Calculated properties

DFT (LDA) run on WTaS3Se (P3m1), neutral Ta interstitial, 24-atom cell finished: density of states within about 0.4 eV of the Fermi level = 0.320 states/eV per atom
DFT (LDA) run on Ge2Ti2Te5 (#164), Al on the Ge site, doped with 25% aluminum (remark: doubtful) finished: density of states within about 0.4 eV of the Fermi level = 0.707 states/eV per atom
DFT-PBE run on Re2Al (#139), neutral Re-site vacancy, supercell size: 27 atoms finished: density of states within about 0.4 eV of the Fermi level = 0.476 states/eV per atom
revPBE run on YCI, Br on the I site in a sheet, 1 of 8 replaced finished: density of states within about 0.4 eV of the Fermi level = 0.237 states/eV per atom
DFT-PBEsol run on HfZr2N3 (#164) finished: density of states within about 0.4 eV of the Fermi level = 0.308 states/eV per atom
DFT-PBE run on Mg2InSn (#65), Pb on the Mg site, doped with 25% lead (remark: doubtful: the k-mesh, or the interpolation on it, may be too coarse) finished: density of states within about 0.4 eV of the Fermi level = 0.440 states/eV per atom
DFT-PBEsol run on TiTaSi2 (#187), neutral Si-site vacancy, supercell size: 36 atoms finished: density of states within about 0.4 eV of the Fermi level = 0.582 states/eV per atom
DFT (LDA) run on NbMoSe4 (#187), neutral Nb-site vacancy, supercell size: 24 atoms finished: density of states within about 0.4 eV of the Fermi level = 0.287 states/eV per atom
DFT-PBE run on PdNiSi2 (#11), Sb on the Si site (6-fold site), 1 of 16 replaced finished: density of states within about 0.4 eV of the Fermi level = 0.341 states/eV per atom
LAK run on Hf2ZrSe4Te2 (#12), Sb on the Se site (next to 2 Hf and 1 Zr), doped with 25% antimony finished: density of states within about 0.4 eV of the Fermi level = 0.283 states/eV per atom
DFT (LDA) run on MoVS4 (P-6m2) finished: density of states within about 0.4 eV of the Fermi level = 0.400 states/eV per atom, largest spin moment on one atom = 0.000 μB
DFT-PBE run on NbTi3Si4 (#47), neutral antisite Ti on the Nb sublattice, (001) biaxial strain ε = +1% (indexed on the ordered crystal's axes), 32 atoms per cell finished: density of states within about 0.4 eV of the Fermi level = 0.616 states/eV per atom
DFT-PBEsol run on TaNb2N3 (#38), W on the Ta site, 1 of 5 replaced finished: density of states within about 0.4 eV of the Fermi level = 0.092 states/eV per atom
DFT-r2SCAN run on VRuN (#119) finished: density of states within about 0.4 eV of the Fermi level = 0.792 states/eV per atom
DFT-PBEsol run on VSe2, sheet finished: density of states within about 0.4 eV of the Fermi level = 0.610 states/eV per atom, spin polarisation near the Fermi level = 2.81 %, largest spin moment on one atom = 0.617 μB
DFT-r2SCAN run on TiNbAl6 (C2/m) finished: density of states within about 0.4 eV of the Fermi level = 0.303 states/eV per atom